Simulation summary

r²SCAN gives a periodically ordered alloy containing 1 Zn_Si per 16 Si lattice sites in Si (elemental silicon) (space group Fd3̄m) (electrically neutral F4̄3m cell of Si₁₅Zn, shear loading along [112̄] on (111), fully relaxed apart from the imposed shear) an interatomic distance of the most elongated Si-Zn neighbor pair at 0% applied shear strain of 2.381 Å, an interatomic distance of the most elongated Si-Zn neighbor pair at 1.4% applied shear strain of 2.378 Å, an interatomic distance of the most elongated Si-Zn neighbor pair at 3.5% applied shear strain of 2.371 Å, an interatomic distance of the most elongated Si-Zn neighbor pair at 7% applied shear strain of 2.364 Å, an interatomic distance of the most elongated Si-Zn neighbor pair at 10.5% applied shear strain of 2.366 Å and an interatomic distance of the most elongated Si-Zn neighbor pair at 14% applied shear strain of 2.375 Å.